Ti4Pd4Au3 (space group I4/mmm, tetragonal), (101) facet, film thickness 9.9 Å / r2SCAN+SOC (remark: doubtful: it includes the strain energy of another functional's geometry) / specific surface energy: 2.22 J/m^2
HfRhPtAl (space group I-4m2, tetragonal), silicon atom occupying an aluminum lattice site, on 1 of 8 sublattice sites / PBEsol / energy of substitution: 0.76 eV
CdTiO3 (space group Pmc21, orthorhombic), vanadium atom occupying a titanium lattice site, on 1 of 8 sublattice sites / AK13 / total magnetization of the cell: 0.998 μB / largest local magnetic moment (spin contribution): 1.033 μB
TaRhGe (space group Pnma), (010) surface, 7.7 Å film / r²SCAN / specific surface energy: 2.51 J/m^2
Ti5V7 (space group P-3m1, trigonal) / HSE06 (remark: doubtful: it includes the strain energy of another functional's geometry) / ΔEf: 0.16 eV atom⁻¹
LaGaAl3 (space group I4mm, tetragonal), (100) facet, film thickness 8.5 Å / HSE06 (remark: doubtful: it includes the strain energy of another functional's geometry) / specific surface energy: 0.94 J/m^2
FeSn4 (space group P4/mcc, tetragonal), (101) facet, film thickness 8.5 Å / r²SCAN / net magnetization: 0.43 μB per atom
D022 NbPd3 (space group I4/mmm), Y substituting for Nb, 1 in 9 / r²SCAN / energy of substitution: -1.48 eV